AlAs3Ga2(0 1 0) surface (#36) (3.5 Å film) was studied in HSE06@PBE, where its computed energy band gap equals 2.84 eV.
Within DFT-LDA, MoTa(0 1 0) surface (#65) (7.0 Å film) is found to have a computed energy band gap of 0.00 eV.
Within GGA-PBEsol, GeO4Si (#9) is found to have a computed energy band gap of 4.28 eV.
Nb3O10Ta (#6) was studied in HSE06@PBE, where its computed energy band gap equals 4.56 eV.
Within HSE06@PBE, Al2InN3 (#156) is found to have a computed energy band gap of 2.19 eV.
D1a Ni4W(0 0 1) surface (7.1 Å film) was studied in GGA-PBEsol, where its computed energy band gap equals 0.00 eV.
Within HSE06@PBE, AlAs2Ga3P2(0 1 0) surface (#8) (5.9 Å film) is found to have a computed energy band gap of 0.90 eV.
Within HSE06@PBE, K2AuAs (Cmcm) is found to have a computed energy band gap of 1.53 eV.